Simulation summary

[r2SCAN+rVV10 with HSE06 band edges] 2H-WSe₂, Ti interstitial defect (remark: a lower state may be missing; such peaks were too low in GaN): Eem (radiative h⁺ capture, initial charge +1) = 0.85 eV